HISS + transition-state theory with a kT/h prefactor gives vacant N site near the boundary between HfO2 and GaN(0001) (4.1 Å into the GaN from interface 1, the Ga face, (0001), of GaN against HfO2, total charge +2, reaction: H in the N vacancy → the vacancy + H on a nearby anion) (remark: one path at one site in one model; not checked against measurements) a base-10 logarithm of the zero-point-corrected forward rate in s⁻¹ at 125 °C of -20.5, a base-10 logarithm of the zero-point-corrected forward rate in s⁻¹ at 400 °C of -6.6, a log10 of the ZPE-corrected reverse rate constant in s⁻¹ at 125 °C of -3.2 and a log10 of the ZPE-corrected reverse rate constant in s⁻¹ at 400 °C of 3.6.